Calculated properties

Task: estimate the DFT (r2SCAN) result for RbCoUS3 (space group Cmcm, #63).
Answer: theoretical bandgap energy 0.00 eV